Computed values

Calculations on an F atom (in CF2; bonded to C; one of 2 alike) of reacted CF3 (split into CF2 (on Si) and F (on Si)) on clean NiSi(010) (Pnma setting, b the shortest axis) (0.89 nm⁻² coverage) with r2SCAN on r2SCAN+rVV10 geometries (remark: the thin slab distorts; the surface is metastable, as it has a lower form; other products may be lower) yield a F Bader charge (ground state) of -0.68 e, a F Bader charge (core-hole state, incl. hole charge) of 0.02 e and a number of electrons gained by the adsorbate on core-hole formation from Bader analysis, which overestimates the charge transfer of 0.55.
With r2SCAN on r2SCAN+rVV10 geometries, we obtain for a surface F atom (bonded to 2 Zr; 0.9 Å below the surface's top heavy atom; one of 9 alike) of ZrO$_{2}$(-111) (monoclinic, fluorinated, F coverage 18.0 nm⁻²) (remark: the surface is metastable, as it has a lower form) a F Bader charge (ground state) of -0.73 e, a F Bader charge (core-hole state, incl. hole charge) of -0.01 e and a range of initial-state F 1s core-level shifts among like atoms (max − min) of 0.44 eV.